[rev-vdW-DF2] V2WMoS8 (space group #187), +1.5% biaxial strain in the (0001) plane: total magnetic moment per atom = 0.12 μB/atom